When TiTa5Ru6 in P2/m (-3% biaxial strain in the (010) plane) is calculated with DFT (r2SCAN), the longest center-to-vertex distance in the Ru coordination polyhedron is 3.082 Å and the (010) out-of-plane strain is 3.074 %.

We ran DFT (PBEsol) on RuCuAl2 in Cmmm and found that its longest center-to-vertex distance in the Ru coordination polyhedron is 3.049 Å.

We ran DFT (PBE) on Ru3NiCuAl3 in Amm2 and found that its longest center-to-vertex distance in the Ru coordination polyhedron is 3.032 Å.

We ran DFT (PBE) on RuCo4Cu in C2/m (-1.2% uniaxial strain along [100]) and found that its longest center-to-vertex distance in the Ru coordination polyhedron is 2.556 Å and its average Poisson strain is 0.269 %.

When PbBi2RuO6 in Pmm2 (pressure: 4 GPa) is calculated with DFT (r2SCAN), the longest center-to-vertex distance in the Ru coordination polyhedron is 2.040 Å and the volume strain εV is -6.912 %.

We ran DFT (PBEsol) on marcasite ruthenium diphosphide and found that its longest center-to-vertex distance in the Ru coordination polyhedron is 2.366 Å.

We ran DFT (PBE) on RuB4 in Pnnm (at 2 GPa) and found that its longest center-to-vertex distance in the Ru coordination polyhedron is 2.351 Å and its volume strain εV is -0.774 %.

When Ru3NiSi4 in Pm (biaxial ε∥ = -2.4%, (100) plane) is calculated with DFT (PBEsol), the longest center-to-vertex distance in the Ru coordination polyhedron is 2.457 Å and the (100) out-of-plane strain is 2.128 %.